Simulation summary

According to r2SCAN, CrRuRh₂InAs₁₂ (space group P1̄) has a maximum atomic magnetic moment μ_max of 2.72 μB, a μ_0M_s of 0.11 T, a magnitude of the spin polarisation of the Fermi-level density of states of 68 % and an energetic preference for ferromagnetism over the lowest-lying alternative ordering of 7 meV per magnetic atom.